Formula, Space group, System, Functional, Remark, Result
the aqueous cleavage of the Si-O bond of Si(OH)3-OH by NH3, -, "3 further explicit waters, etchant at 1 mol/L, associative path", ωB97M-V/SMD//B3LYP-D4, this method missed its lab check, "reactant-complex free energy at 25 °C, referenced to the free reactants 12.6 kJ/mol; ΔG‡(TS1) vs. separated reactants (Si–N formation, 25 °C) 54.1 kJ/mol; Gibbs free energy of the first intermediate (adduct) relative to the separated reactants at 25 °C 41.7 kJ/mol; ΔG(IM2) relative to isolated reactants (adduct, T = 25 °C) 110.5 kJ/mol; relative free energy of the product complex (PC) at 25 °C, with the sum of the isolated reactants set to zero 45.0 kJ/mol"
BaNi2Al9, No. 191, r2SCAN-relaxed structure, PBEsol + Boltzmann transport with a constant mean free path, the same calculation in r2SCAN missed its lab check, apparent charge-carrier density from the modulus of the mean Hall constant at 295 K 16.2 ×10²² cm⁻³; Hall mobility per nanometre of carrier mean free path (T = 295 K) 0.208 cm²/(V s)
"Mo(110)-(2×1)-O (θ = 1/2, 3-fold hollow sites)", -, "reacted Hf(NMe2)4 (split into C6H18HfN3 (on Mo and O) and C2H6N (on Mo)), at a coverage of 0.89/nm²", r2SCAN on r2SCAN+rVV10 geometries, other products may be lower, work function with the adsorbate present 3.74 eV
gaseous RuH2(CO), -, name: carbonyldihydridoruthenium, PBE0-D3(BJ)//ωB97X-D3(BJ), not checked against measurements, vertical IP 8.57 eV; vertical EA 0.55 eV; adiabatic electron affinity 1.02 eV; VDE (anion) 2.33 eV
reaction MoO2Cl(NH2)(g) + e⁻ → MoO2Cl(g) + NH2⁺(g) + 2e⁻, -, -, ωB97M-V//ωB97X-D3(BJ), not checked against measurements, 0 K thermochemical threshold energy 14.96 eV
gas-phase reaction [Ga(NCO)3]2 → 2 Ga(NCO)3, -, -, ωB97M-V//PBE0-D3(BJ), not checked against measurements, dissociation enthalpy ΔH at 298 K 151.4 kJ/mol; Gibbs free energy change of the reaction at 298 K and 1 bar 99 kJ/mol; Gibbs free energy change of the reaction at 500 K and 1 bar 61 kJ/mol; Gibbs free energy change of the reaction at 700 K and 1 bar 24 kJ/mol
ZB gallium monoarsenide, -, "Li-for-Ga substitution (LiGa), charge state -2", r2SCAN meta-GGA, -, Li displacement from the ideal lattice site 0.00 angstrom
W(110) (clean surface), -, "ordered monolayer of the alkyne C6H10 (R-C≡CH → RCC* + ½ H2, R = butyl), molecules packed at 3.54 per nm², 1 to a cell", BEEF-vdW on rev-vdW-DF2 geometries, this kind of calculation missed its lab check; such changes were mostly too negative, change in work function after coating (Δφ) -1.01 eV
*CHCHO + *O → *CHCO + *OH on Rh(211), -, -, rev-vdW-DF2, this method missed its lab check, E_act vs. separately adsorbed reactants 1.46 eV
fluorine substituting for oxygen in amorphous gallium zinc oxide with Ga:Zn = 1:5, -, "at an O site with original Zn–O bond lengths of 1.96, 2.00, 2.02 and 2.03 Å", r2SCAN meta-GGA, a learned potential made the glass; not checked against measurements; one site in one model, "reaction energy for filling the oxygen vacancy with ½F2 (charge state 0 → +1, Fermi level at the CBM, negative if favorable) -4.27 eV; reaction energy for filling the oxygen vacancy with ½F2 (charge state +2 → +1, Fermi level at the CBM, negative if favorable) -4.97 eV"
gaseous InCl2(OMe), -, name: dichloro(methoxo)indium, ωB97M-V//ωB97X-D3(BJ), -, In 5s AO contribution to the excess-electron MO (optimized anion) 38 %; In 5p AO contribution to the excess-electron MO (optimized anion) 26 %; Cl 3p AO contribution to the excess-electron MO (optimized anion) 21 %; O 2p AO contribution to the excess-electron MO (optimized anion) 6 %; share of the attached electron's orbital in the relaxed anion not accounted for by the isolated atoms' occupied shells 7 %; r_rms of the extra electron's orbital in the relaxed anion 2.1 angstrom
Ru(0001) with a quarter monolayer of atomic oxygen adsorbed at hcp hollows in a (2×2) arrangement, -, "surface Ru atom (bonded to O and 9 Ru, and to N of the adsorbate; 1.1 Å below the adsorbate-free surface's top heavy atom) beside the adsorbed product of the step SiMe3(NMe2) → SiMe3* + NMe2*, at a coverage of 0.99/nm²", r2SCAN+rVV10, the product may have lower forms, bond distance R(Ru–O) 2.03 angstrom; min. Ru-Ru bond distance 2.54 angstrom; d_max(Ru–Ru) 2.86 angstrom; length of the Ru-N bond to the adsorbed species 2.13 angstrom
"a-InGaZnO4 (low density, 5.24 g/cc)", -, "O atom (bonded to 1 In, 1 Ga and 1 Zn; 3.00 Å from the defect) at interstitial H (charge +1; as a hydroxyl; nearest metals Zn at 2.4 Å, In at 2.6 Å, Zn at 2.6 Å, Zn at 2.8 Å and In at 2.9 Å)", HSE06 on r2SCAN geometries, such values missed their lab check; a learned potential made the glass, ¹⁷O quadrupolar coupling constant C_Q 5.13 MHz
decomposition of surface-bound CH3CH(CH3)NC(CH3)NC(CH3)2O to surface-bound CH3CH(CH3)NC(CH3)NC(CH3)CH3 and oxygen adatom on Cu(111), -, -, rev-vdW-DF2, this method missed its lab check; the top lies below the separated reactants or products, activation energy from the adsorbed reactant 0.88 eV
a-Si2N2O with mixed termination (1.7 NH2 + 3.4 OH + 3.4 NH per nm²), -, "butanethiol adsorbed, 1.18 nm² supercell", transition-state theory on r2SCAN+rVV10, not checked against measurements; one patch of a glass that a learned potential made; the slab has a lower form, Arrhenius activation energy of molecular desorption at 250 °C 0.63 eV; log10(A_des / s⁻¹) for molecular desorption at 250 °C 17.1; log10 of the rate constant for non-dissociative desorption in s⁻¹ at 150 °C 9.5; log10 of the rate constant for non-dissociative desorption in s⁻¹ at 250 °C 11.0; log10 of the rate constant for non-dissociative desorption in s⁻¹ at 350 °C 12.0; log10 of the rate constant for non-dissociative desorption in s⁻¹ at 450 °C 12.6
N_O defect in amorphous In2O3, -, "defect of charge 0, nitrogen–indium bonds 2.16, 2.21 and 2.24 Å long", r2SCAN meta-GGA, a learned potential made the glass, Bader charge q_Bader of that N -1.13 e